Computed values

At the r2SCAN+rVV10 level, orthorhombic cupric sulfide (Cmcm) shows a lowest principal plasma energy of 1.40 eV, a solar-weighted absorptance of a planar surface of 60 %, a negative of the ratio of the real to the imaginary part of the permittivity at 633 nm of 0.00 and a reflectance at 633 nm of 13 %. According to GGA-PBEsol, PTaV (I4/mmm) (wavelength: 450, thickness: 10) has a lowest principal plasma energy of 4.35 eV, a reflectance at 450 nm of 56 %, a negative of the ratio of the real to the imaginary part of the permittivity at 450 nm of 0.05, a lightness index L* of 81, a redness (a*) of -2 and a b* (yellowness/blueness) of 2. At the r²SCAN level, Ba2CuLiTe4 (P-4m2) shows a lowest principal plasma energy of 0.09 eV, a solar-weighted absorptance of a planar surface of 56 %, a negative of the ratio of the real to the imaginary part of the permittivity at 633 nm of 0.00, a reflectance at 633 nm of 15 % and a visible light transmittance of a film 10 nm thick of 79 %. According to r²SCAN, Al8Au3Pt (Pm-3m) has a lowest principal plasma energy of 7.45 eV, a solar-weighted absorptance of a planar surface of 23 %, a negative of the ratio of the real to the imaginary part of the permittivity at 633 nm of 4.17, a reflectance at 633 nm of 88 %, a visible light transmittance of a film 10 nm thick of 72 % and a reflectance difference between polarizations at 633 nm of 0 points.